At the transition-state theory with Eckart tunneling on ωB97M-V//ωB97X-D3(BJ) level, the gas-phase conversion of RhCl(CO)2 to Rh(SiCl3)(CO)2 via silylation by Si2Cl6 with release of SiCl4 (remark: not checked against measurements; overstated, as the saddle lies below the reactants) shows a log10 of the high-pressure-limit rate constant (cm³ molecule⁻¹ s⁻¹) at 100 °C of -14.6, a log10 of the high-pressure-limit rate constant (cm³ molecule⁻¹ s⁻¹) at 200 °C of -14.9, a log10 of the high-pressure-limit rate constant (cm³ molecule⁻¹ s⁻¹) at 300 °C of -15.1 and a log10 of the high-pressure-limit rate constant (cm³ molecule⁻¹ s⁻¹) at 400 °C of -15.2.
According to RPBE, Zn-doped Σ9 (114)[1-10] symmetric tilt grain boundary in bcc Mo (one solute per 0.84 nm² of boundary area) (remark: the same calculation in r2SCAN missed its lab check) has an E_seg,min (from a bulk Mo substitutional site, negative if bound) of -0.56 eV.
At the r2SCAN ΔSCF level, a Si atom (bonded to 3 O at 1.59 to 1.74 Å and 1 Si at 2.36 Å; 1.4 Å from the defect's centre; 2.9 Å into the amorphous SiO2 from the electrode's outer plane) at an O vacancy (3.8 Å into the amorphous SiO2 from the electrode's outer plane) in a stack of TiN(001)/a-SiO2/TiN(001) stack with 1.7 extra O atoms per nm² (remark: atoms' shifts narrowly missed their lab check; one small model of the interface; the shift's zero is unsure by a few tenths of an eV; the frozen core made Si's shifts 12% too large in test molecules) shows a ΔBE(Si 2p) vs. the defect-free a-SiO2 average at 3–5.5 Å from the metal of -1.29 eV.
At the PBE0-D3(BJ)//ωB97X-D3(BJ) level, the gas-phase dissociative electron attachment e⁻ + Si(NH2)(OMe)2 → Si(OMe)2 + NH2⁻ (remark: not checked against measurements) shows a minimum energy thermochemically required for the reaction at 0 K of 1.98 eV.
At the r2SCAN ΔSCF on r2SCAN+rVV10 geometries level, a C atom (in CH3; bonded to 3 H, and to 3 Ru of the surface) of reacted Hf(MeCp)2Me(OMe) (split into C13H17HfO (on Ru) and CH3 (on Ru)) on bare Ru(0001) (coverage 0.63 per nm²) (remark: not checked against measurements; other products may be lower) shows a core-level C 1s binding-energy shift (relative to C bonded to 3 H and Hf in gaseous Hf(MeCp)2Me(OMe), after adding the adsorbate-free surface's work function) of 1.13 eV, an initial-state part of the C 1s shift (relative to C bonded to 3 H and Hf in gaseous Hf(MeCp)2Me(OMe), after adding the adsorbate-free surface's work function) of 3.81 eV and a final-state (screening) part of the C 1s shift (relative to C bonded to 3 H and Hf in gaseous Hf(MeCp)2Me(OMe), after adding the adsorbate-free surface's work function) of -2.68 eV.
According to DD-RSH-CAM, interstitial Mg in ferroelectric orthorhombic HfO2 (remark: the carriers may be the host's own; a lower state may be missing; a further charge may be stable; this method missed its lab check) has an upper limit of the stable charge-state range of 2 e and a lowest charge state that is stable of 0.00 e.
At the r2SCAN level, an O atom (bonded to 3 In and 1 Zn; 3.34 Å from the defect) at an O vacancy (charge 0; the missing O was bonded to 2 In and 3 Zn; nearest metals Zn at 1.7 Å, In at 2.0 Å, Zn at 2.2 Å, Zn at 2.6 Å and In at 2.6 Å) in amorphous In-Zn oxide (In:Zn = 1:1) (remark: not checked against measurements; a learned potential made the glass; with the core hole its sign may differ) shows an O 1s BE shift (initial state only) vs. mean O BE of the defect-free film of 0.10 eV and an initial-state O 1s core-level binding energy shift relative to the same atom in the defect-free structure of -0.15 eV.
At the transition-state theory on ωB97M(2)//PBE0-D3(BJ) level, the gas-phase reaction Ru(tBu-amd)2(CO)2 + H2 → RuH(tBu-amd)(CO)2 + HtBu-amd (tBu-amd: N,N'-di-tert-butylacetamidinato) (remark: not checked against measurements; oxidative addition wasn't searched) shows a base-10 logarithm of the per-molecule reaction rate in s⁻¹ at 200 °C and p(co-reactant) = 100 Pa of -12.9, a base-10 logarithm of the per-molecule reaction rate in s⁻¹ at 300 °C and p(co-reactant) = 100 Pa of -9.9 and a base-10 logarithm of the per-molecule reaction rate in s⁻¹ at 400 °C and p(co-reactant) = 100 Pa of -7.9.
At the r2SCAN ΔSCF on HSE06 geometries level, an O atom (bonded to 2 Hf at 1.92 to 1.94 Å with an angle of 154°; 0.6 Å into the monoclinic HfO2 from the interface) in a stack of monoclinic HfO2(001)/amorphous SiO2 stack (remark: atoms' shifts narrowly missed their lab check; one small model of the interface) shows an O 1s core-level shift relative to the mean binding energy inside the monoclinic HfO2 of -0.64 eV.
At the rev-vdW-DF2 level, Mo(cyclo[CCHCHCHCHCH]) adsorbed on Si-terminated Mo3Si(110) shows a net QTAIM charge on the adsorbate of -0.38 e, a ΔΦ (after minus before adsorption) at one adsorbate per 1.35 nm² of -0.59 eV and a highest harmonic wavenumber of the adsorbate of 3116 cm⁻¹.
At the LAK + Boltzmann transport with a constant mean free path level, Au2InGa2 (P63/mmc) (r2SCAN structure) (remark: not checked against measurements) shows a transverse orbital magnetoresistance Δρ/ρ at Bλ = 100 T nm (averaged over three axes) of 1.7 %, a transverse orbital magnetoresistance Δρ/ρ at Bλ = 1000 T nm (averaged over three axes) of 39 %, a longitudinal Lorentz-force magnetoresistance Δρ/ρ_0 (three-axis mean, B × mean free path = 100 T nm) of 0.54 % and a longitudinal Lorentz-force magnetoresistance Δρ/ρ_0 (three-axis mean, B × mean free path = 1000 T nm) of 9.9 %.
According to ωB97X-D3(BJ), gaseous Co(OMe)⁻ (quartet, anion of: methoxocobalt) has a zero-point energy E_ZP of 1.078 eV, a lowest harmonic vibrational frequency of 69 cm⁻¹ and a maximum harmonic wavenumber ν̃_max of 2925 cm⁻¹.
According to HSE06-D3(BJ)//r2SCAN+rVV10 with a CCSD(T) cluster correction, the etch step (*CH2)(*O)2SiF + HF(g) + H2O(g) → (*CH2)(*O)SiF2 + *OH + H2O(g) (HF breaking the Si-O back bond, with H2O as the proton's relay; CH2 in place of one of the site's O neighbours) on hydroxylated α-cristobalite SiO2(101) (4.9 OH/nm², single silanols) (periodic slab with a lateral area of 1.63 nm²) (remark: r2SCAN+rVV10 missed its lab check on barriers; a better way to the gas may need less) has an overall barrier height (greatest energy of any state above any preceding one, desorption steps included) of 1.59 eV.
At the RPBE//rev-vdW-DF2 level, the splitting of surface-bound MoOCl4 into adsorbed MoOCl3 and one chlorine adatom on the silicon-terminated (112) face of tetragonal MoSi2 precovered with 19.4 molybdenum atoms per square nanometer (simulation cell of 1.24 nm² in the surface plane) (remark: the saddle has no imaginary mode on a rigid slab; an earlier saddle may be higher; the clean surface's value is doubtful; the top lies below the separated reactants or products) shows a ΔE_a,app (covered − clean), with gas-phase reference states of -4.45 eV.
According to G₀W₀@r2SCAN + r2SCAN relaxation energies, interstitial Pd in cubic diamond (C) (remark: a lower state may be missing; not converged with the cell's size; less sure for a partly filled d or f shell; the host's gap may be too narrow; not checked against measurements) has a donor level (0/+) above E_v of 1.74 eV and an acceptor level (-/0) above E_v of 3.50 eV.
According to RPBE//rev-vdW-DF2, the reaction Ni(acac)2* + H* → Ni(acac)* + Hacac* on Si-terminated NiSi2(111) (Hacac: acetylacetone (enol), acac: acetylacetonate) (remark: the path may rise further; only an estimate, as no saddle converged) has an activation energy E_a (reference: reactants adsorbed separately) of 1.44 eV.
According to optB88-vdW//rev-vdW-DF2, the surface reaction CH2C(O)CHC(CH)O(ads) + O(ads) → CH2C(O)CHC(C)O(ads) + OH(ads) on Rh(211) (remark: the same calculation in rev-vdW-DF2 missed its lab check) has an activation energy E_a (reference: reactants adsorbed separately) of 1.49 eV.
At the HSE06 on r2SCAN geometries level, an O atom (bonded to 3 In and 1 Zn; 3.17 Å from the defect) at an O vacancy holding two H (charge +2; as one H on metal and a hydroxyl; the missing O was bonded to 4 In; nearest metals In at 2.1 Å, In at 2.2 Å, In at 2.3 Å, In at 2.7 Å and In at 3.6 Å) in amorphous indium gallium zinc oxide with an atomic ratio of In:Ga:Zn = 4:1:1 (remark: such values missed their lab check; a learned potential made the glass; includes a lasting rearrangement of the glass) shows a C_Q (e²qQ/h) of ¹⁷O of 2.82 MHz.
At the r2SCAN+rVV10 level, a shorted capacitor of wurtzite ZnO (0001) between Nb-ended NbN(111) electrodes (8 cation planes thick, rock-salt NbN strained to fit the film, single domain, planes counted from the interface that the polarization points away from) (remark: not checked against measurements; an interface reacted) shows a Fermi-level density of states of cation layer 1 of 0.019 per eV per cation, a Fermi-level density of states of cation layer 2 of 0.0062 per eV per cation, a Fermi-level density of states of cation layer 3 of 0.0036 per eV per cation, a Fermi-level density of states of cation layer 4 of 0.0019 per eV per cation, a Fermi-level density of states of cation layer 5 of 0.0013 per eV per cation and a Fermi-level density of states of cation layer 6 of 0.0079 per eV per cation.
At the r2SCAN level, orthorhombic Al3 Ni1 (#62) (remark: not checked against measurements) shows an E_f(Schottky) per formula unit, defects at infinite separation of 5.63 eV, an antisite pair formation energy (non-interacting defects) of 2.77 eV, an Al Frenkel defect formation energy per pair, non-interacting limit of 3.89 eV and a Ni Frenkel defect formation energy per pair, non-interacting limit of 2.29 eV.
According to r2SCAN-D4//ωB97X-D3(BJ), the gas-phase dissociation GeMe3(OSiMe3) → GeMe3 + OSiMe3 (remark: not checked against measurements) has a dissociation energy at 0 K of 4.54 eV.
At the PBEsol level, P42/nmc tetragonal Hf0.5Zr0.5O2 containing 6.25% titanium on the metal sites (coherent with the (111) plane of the polar phase at 0% biaxial strain, in its own most stable orientation, one SQS supercell (Hf15Zr15Ti2O64)) (remark: the same calculation in r2SCAN+rVV10 missed its lab check; the tetragonal cell is distorted, and is tetragonal only on average) shows an average clamped static dielectric constant of 61.2, a static permittivity normal to the film at fixed strain, with its fourfold axis at about 55° to the film's normal of 41.2, a smallest principal value of ε_r^S (static) of 19.9, an intermediate principal value of the clamped static dielectric tensor of 48.1 and a largest principal low-frequency dielectric constant, clamped (fixed strain) of 115.5.
At the r2SCAN + defect scattering theory level, substitutional Sb on the Co site in cubic Co1 Si1 (#198) (remark: not checked against measurements; only the initial slope, as a whole at.% may add far less; may not be converged with the cell's size) shows a specific residual resistivity (dilute limit) of 4210 μΩ cm per at.%.
At the r2SCAN level, an O atom (bonded to 2 In and 2 Zn; 3.83 Å from the defect) at an O vacancy (charge +2; the missing O was bonded to 1 In, 1 Ga and 1 Zn; nearest metals Zn at 2.2 Å, Ga at 3.0 Å, Zn at 3.4 Å, In at 3.4 Å and Zn at 3.4 Å) in low-density a-InGaZnO4 (ρ = 5.24 g/cm³) (remark: such values missed their lab check; a learned potential made the glass; the structure isn't a minimum in HSE06; includes a lasting rearrangement of the glass) shows a C_Q (e²qQ/h) of ¹⁷O of 2.49 MHz and an asymmetry parameter η of the electric field gradient tensor of 0.86.